Simulation summary

CH3CCH adsorbed on N-terminated ε-TaN(10-11)
functional: rev-vdW-DF2
shortest bond from adsorbate C to surface Ta: 2.14 Å
shortest bond from adsorbate H to surface Ta: 2.20 Å
longest C-H bond length within the adsorbate: 1.14 Å
longest C-C bond length within the adsorbate: 1.52 Å